{"formula": "amorphous ternary oxide containing gallium and zinc in a mole ratio of 1 to 5", "case": "O atom (of those within 4 Å) whose 1s level changes most at an O vacancy (charge +2)", "xc": "HSE06 ΔSCF on r2SCAN geometries", "remark": "not checked against measurements; a learned potential made the glass; without the cell's charged background, about 0.2 eV higher per unit of positive charge; some sites include a lasting rearrangement of the glass", "average O 1s chemical shift from the mean oxygen binding energy in the defect-free film (8 sites) [eV]": 0.48, "O 1s chemical shift with respect to the average O 1s binding energy in the defect-free film, lowest of 8 sites [eV]": -0.92, "O 1s BE shift vs. the defect-free film's O mean (highest of 8 sites) [eV]": 1.34}
{"formula": "aqueous [Ru(H2NSO3)(H2O)5]²⁺ ion", "case": "octahedral, doublet, ligand bound by 1 amide N; ligand, in any protonation state: sulfamate", "xc": "ωB97M-V/SMD//B3LYP-D4 with no outer waters", "Ru charge in Knizia's intrinsic atomic orbital scheme [e]": 1.39, "IAO charge on the H2NSO3 ligand [e]": -0.55, "average net charge per water ligand from IAO population analysis [e]": 0.23, "most positive H atomic charge (IAO) [e]": 0.459, "spin density condensed to the ruthenium atom": 0.92}
{"formula": "elementary step SiH3I* → SiH3* + I* on the TiSi(210) surface", "xc": "non-spin-polarized r2SCAN+rVV10//rev-vdW-DF2 in VASP", "remark": "the same calculation in rev-vdW-DF2 missed its lab check; these minima needn't be the lowest", "forward activation energy from the local minimum immediately preceding the transition state [eV]": 0.009, "reverse barrier height measured from the first local minimum past the saddle point [eV]": 0.099}
{"formula": "a-InGaZnO (In:Ga:Zn = 1:3:2)", "case": "Zn atom (bonded to 5 O; 3.18 Å from the defect) at interstitial H (charge -1; as H on metal; nearest metals In at 1.8 Å, Zn at 2.0 Å, In at 2.8 Å, Ga at 2.9 Å and Zn at 3.2 Å)", "xc": "LAK on r2SCAN geometries", "remark": "such values missed their lab check; a learned potential made the glass; usually not the lowest form at this charge", "zinc-67 quadrupolar coupling C_Q [MHz]": -22.5}